Calculated properties

compound, space group, system, functional, result
intermetallic ScAuSn, #216, with the lattice vectors of LuAuSn, PET-OMAD-S (machine-learned potential), bulk modulus 68 GPa
ordered In0.5Al0.5N, #33, -, DFT (PBEsol), energy relative to the P3m1 structure -104.6 meV/atom
Sb2SSeI2, #31, +1.2% uniaxial deformation along [010], PBE+D3(BJ), longest distance from S to its first shell of neighbours 2.699 Å; mean transverse strain -0.227 %
intermetallic Ag2CuSn, #156, -, DFT (PBEsol), formation energy 0.2 eV per atom